amorphous InGaZnO4, O atom (of a hydroxyl; neighbours Ga at 1.88 Å (which has 4 O), Zn at 2.27 Å (5 O); H at 0.983 Å; 0.98 Å from the defect) at interstitial H (charge -1; as a hydroxyl; nearest metals Zn at 2.2 Å, Ga at 2.4 Å, Ga at 2.6 Å, In at 2.7 Å and Ga at 3.1 Å) by r²SCAN (remark: such values missed their lab check; a learned potential made the glass; the structure isn't a minimum in HSE06; metals trap two of the electrons, and in HSE06 such forms are almost never as stable as charge +1; includes a lasting rearrangement of the glass) -> NQCC C_Q for ¹⁷O 5.60 MHz, quadrupolar asymmetry 0.78
a-InGaO (In:Ga = 1:2), O atom (bonded to 1 In and 2 Ga; 2.88 Å from the defect) at interstitial H (charge -1; as H on metal; nearest metals In at 1.8 Å, Ga at 2.1 Å, Ga at 3.1 Å, Ga at 3.4 Å and Ga at 3.7 Å) by r²SCAN (remark: such values missed their lab check; a learned potential made the glass; usually not the lowest form at this charge) -> NQCC C_Q for ¹⁷O 5.48 MHz, quadrupolar asymmetry 0.49
amorphous oxide with a metal composition of In:Ga:Zn = 2:2:1, O atom (bonded to 2 In and 1 Ga; 2.20 Å from the defect) at interstitial H (charge -1; as H on metal; nearest metals Ga at 1.8 Å, In at 1.9 Å, Ga at 2.8 Å, In at 3.1 Å and In at 3.3 Å) by HSE06 on r2SCAN geometries (remark: such values missed their lab check; a learned potential made the glass; usually not the lowest form at this charge) -> NQCC C_Q for ¹⁷O 4.59 MHz
amorphous oxide with a metal composition of In:Ga:Zn = 1:3:2, O atom (bonded to 1 In, 2 Ga and 1 Zn; to 2 Ga and 1 Zn without the defect; 2.41 Å from the defect) at an O vacancy holding one H (charge -1; as H on metal; the missing O was bonded to 2 In, 1 Ga and 1 Zn; nearest metals In at 2.0 Å, In at 2.2 Å, Ga at 2.2 Å, Zn at 2.3 Å and Ga at 3.5 Å) by LAK on r2SCAN geometries (remark: such values missed their lab check; a learned potential made the glass; metals trap two of the electrons, and in HSE06 such forms are almost never as stable as charge +1) -> NQCC C_Q for ¹⁷O -2.97 MHz
amorphous In-Ga-Zn oxide (In:Ga:Zn = 3:1:1), O atom (bonded to 4 In; 3.29 Å from the defect) at an O vacancy holding one H (charge +1; as H on metal; the missing O was bonded to 2 In and 1 Zn; nearest metals In at 1.9 Å, In at 2.2 Å, Zn at 3.0 Å, Ga at 3.2 Å and In at 3.7 Å) by r²SCAN (remark: such values missed their lab check; a learned potential made the glass; includes a lasting rearrangement of the glass) -> NQCC C_Q for ¹⁷O 1.76 MHz, quadrupolar asymmetry 0.11
a-InGaO (In:Ga = 1:1), O atom (bonded to 3 In and 1 Ga; 2.68 Å from the defect) at interstitial H (charge +1; as a hydroxyl; nearest metals Ga at 2.3 Å, Ga at 2.3 Å, Ga at 2.5 Å, Ga at 2.9 Å and In at 3.2 Å) by HSE06 on r2SCAN geometries (remark: such values missed their lab check; a learned potential made the glass) -> NQCC C_Q for ¹⁷O -2.84 MHz
non-crystalline Ga2O3, O atom (bonded to 3 Ga at 1.88 to 1.98 Å), quenched, defect-free, sample ID 4 by LAK on r2SCAN geometries (remark: such values missed their lab check; a learned potential made the glass) -> NQCC C_Q for ¹⁷O 6.37 MHz
a-InZnO (In:Zn = 1:3), O atom (bonded to 2 In and 2 Zn; 3.14 Å from the defect) at an O vacancy holding one H (charge +1; as H on metal; the missing O was bonded to 2 In and 1 Zn; nearest metals Zn at 1.8 Å, In at 2.1 Å, Zn at 2.7 Å, In at 2.7 Å and Zn at 2.9 Å) by HSE06 on r2SCAN geometries (remark: such values missed their lab check; a learned potential made the glass; includes a lasting rearrangement of the glass) -> NQCC C_Q for ¹⁷O 3.57 MHz
amorphous In-Ga-Zn oxide (In:Ga:Zn = 5:1:6), O atom (bonded to 4 Zn; 3.12 Å from the defect) at interstitial H (charge +1; as a hydroxyl; nearest metals Zn at 2.6 Å, In at 2.7 Å, In at 2.7 Å, In at 2.9 Å and Zn at 2.9 Å) by r²SCAN (remark: such values missed their lab check; a learned potential made the glass) -> NQCC C_Q for ¹⁷O 2.69 MHz, quadrupolar asymmetry 0.89
amorphous In-Ga-Zn oxide (In:Ga:Zn = 4:2:3), O atom (bonded to 1 In and 2 Zn at 1.86 to 2.02 Å), defect-free, quenched sample 4 by r²SCAN (remark: such values missed their lab check; a learned potential made the glass) -> NQCC C_Q for ¹⁷O 5.04 MHz, quadrupolar asymmetry 0.41
amorphous In-Ga-Zn oxide (In:Ga:Zn = 2:1:1), O atom (bonded to 2 In and 1 Ga at 1.85 to 2.26 Å), defect-free, quenched sample 4 by r²SCAN (remark: such values missed their lab check; a learned potential made the glass) -> NQCC C_Q for ¹⁷O 5.28 MHz, quadrupolar asymmetry 0.30
amorphous oxide with a metal composition of In:Ga:Zn = 3:1:2, O atom (bonded to 3 In at 2.08 to 2.16 Å), quenched, defect-free, sample ID 1 by HSE06 on r2SCAN geometries (remark: such values missed their lab check; a learned potential made the glass) -> NQCC C_Q for ¹⁷O 4.44 MHz